Computed values

## La$_{3}$Re$_{2}$N$_{7}$ (space group Cmmm, no. 65)
r²SCAN results
magnetic moment: 0.00 μ_B/atom

## Cu$_{2}$PdO$_{3}$ (space group C2/c, no. 15)
r²SCAN results
magnetic moment: 0.00 μ_B/atom

## NaInS$_{2}$ (space group I4$_{1}$/amd, no. 141)
r2SCAN+rVV10 results
magnetic moment: 0.00 μ_B/atom

## Mg$_{2}$HF$_{3}$ (space group C2/m, no. 12)
HSE results
magnetic moment: 0.00 μ_B/atom